{"formula": "Cd diffusion in the fcc Cu matrix, away from grain boundaries", "xc": "r2SCAN meta-GGA", "remark": "this method missed its lab check", "activation energy for migration of the Cd–vacancy pair on Cu sites [eV]": 0.81}